| compound | symmetry | method | remark | net moment [μB per atom] |
|---|---|---|---|---|
| NaTmHg4Tl2 | Amm2 | r2SCAN | 4f moments left out | 0.00 |
| trigonal Br₂₀Ca₅In₄Li₆ | P-3 | r²SCAN+rVV10 | - | 0.00 |
| tetragonal As₃Cd₄Rb | P4/mmm | r2SCAN | - | 0.00 |
| rhombohedral BNZn | R-3m | r²SCAN+rVV10 | - | 0.00 |
| cubic FeSbSc | F-43m | r2SCAN | the magnetic order is undecided | 0.00 |
| trigonal B₂NaO₆Ta | P-31c | r2SCAN | - | 0.00 |
| MgPtH | P4/mmm | PBEsol | - | 0.00 |
| Rb2TaSbO6 | Fm-3m | r2SCAN | - | 0.00 |